We ran GGA-PBEsol on Br3Ca3P [Pm-3m] and found that its E_form is -1.88 eV/atom.

We ran vdW-DF3-opt1 on Ir3NiSi2 [P-4m2] and found that its calculated energy gap is 0.00 eV.

When Cs2SrZn2Se4 [C2/m] is calculated with r2SCAN meta-GGA, the E_form is -1.41 eV/atom.

When GaN4Sc3 [C2/m] is calculated with GGA-PBEsol, the cell volume per atom is 10.8 Å3/atom.

We ran HSE06+D3(BJ) on GaInSSe [R3m] and found that its calculated minimum direct band gap is 1.522 eV.

When Co2GaSc3 [P4/mmm] is calculated with HSE06 hybrid DFT (remark: doubtful), the cell volume per atom is 17.3 Å3/atom.

When Zn5Se4Te [C2/m] is calculated with r2SCAN meta-GGA, the E_form is -0.47 eV/atom.

When WC-type MoP is calculated with GGA-PBEsol, the E_form is -0.77 eV/atom.

When Al3CuPd2 [P-3m1] is calculated with MACE-MPA-0 (machine-learned potential), the arithmetic mean of the Voigt and Reuss shear moduli is 34.61 GPa, the Young's modulus (Voigt–Reuss–Hill average) is 95.98 GPa, the elastic constant C11 is 217.5 GPa, the elastic constant C12 is 111.7 GPa, the elastic constant C13 is 90.17 GPa and the elastic constant C33 is 251.0 GPa.

We ran r2SCAN meta-GGA on CGe5Sn2 [Cmm2] and found that its DOS within ~0.2 eV of EF is 0.098 states/eV per atom.

We ran r2SCAN meta-GGA on Cu2NiPt [P4/mmm] (lattice parameters set to Cu2NiCo values) (remark: doubtful: the average over energy may be far from the value at the Fermi level itself, and can even change the other way) and found that its DOS within ~0.2 eV of EF is 0.888 states/eV per atom.

We ran HSE06+D3 on Cl3GeH4N [R3] and found that its calculated energy gap is 3.62 eV.

When HfO8Zr3 [P2/m] is calculated with GAM, the hole effective mass mh* harmonically averaged over directions is 2.148 m0, the arithmetic mean of the Voigt and Reuss shear moduli is 96.15 GPa, the Young's modulus (Voigt–Reuss–Hill average) is 246.9 GPa, the polycrystalline Poisson's ratio ν (Hill average) is 0.284 and the longitudinal sound velocity vl (polycrystalline) is 7.199 km s⁻¹.

When AlAs2In5P4 [P3m1] (lattice parameters set to In5AlP4Sb2 values) is calculated with HSE12s, the calculated minimum direct band gap is 0.654 eV.

When BiFTe [P3m1] (uniaxial [11-20] strain of +1.6%) is calculated with r2SCAN+D3(BJ)-ATM+SOC, the ΔE vs. the undeformed cell is 1.191 meV per atom and the σ_uniaxial (tensile > 0) is 0.945 GPa.

We ran r2SCAN+rVV10 on AgTeTl [Pnma] (-0.8% equibiaxial strain in (001)) and found that its ΔE vs. the undeformed cell is 0.318 meV per atom and its average in-plane stress (tensile positive) is -0.235 GPa.